PBEsol run on InLiCs2Cl6 (#123) finished: calculated energy band gap = 1.01 eV
PBE run on Fe2SrAs2 (#139), (101) facet, 11.3 Å film (remark: doubtful) finished: density of states within about 0.2 eV of the Fermi energy = 1.087 states/eV per atom
rVV10 run on MoWS2Te2 (#8), atomically thin sheet, 1 layer finished: IP = 5.17 eV
PBE run on Ag (#225), substitutional Mn atom (Mn_Ag), 1 in 27 (remark: doubtful) finished: density of states within about 0.4 eV of the Fermi energy = 0.301 states/eV per atom
PBEsol run on Al4P3As (#6), neutral Al vacancy (V_Al) (site 8 of 8), 32-atom cell finished: calculated E_gap (HOMO-LUMO) = 0.000 eV
GFN1-xTB (tight binding) run on SnSi3GeC5 (#20) finished: longitudinal wave velocity of the polycrystalline aggregate = 8.546 km/s, transverse sound velocity vt of the polycrystalline aggregate = 4.956 km/s, Debye temperature ΘD from the average sound velocity = 718.3 K
PBE run on Cu4Pt (#71), (001) facet, 19.5 Å film (remark: doubtful: it includes the strain energy of another functional's geometry) finished: E_surf = 2.03 J/m^2
PBEsol run on B1 NbC, (001) facet, 8.9 Å film finished: density of states within about 0.2 eV of the Fermi energy = 0.389 states/eV per atom
PBEsol run on NbH, (001) film, about 8 Å thick, with F for the outermost H finished: density of states within about 0.2 eV of the Fermi energy = 1.087 states/eV per atom
LDA run on PtSSe (#11), atomically thin sheet, 2 layers finished: electron affinity (EA) = 4.92 eV
LDA run on In3Ni2 (#164), (0001) facet, 5.3 Å film finished: work function φ = 4.69 eV
MEAM (force field) run on Ni3Cr (#187), (11-20) facet, 6.2 Å film finished: E_surf = 1.99 J/m^2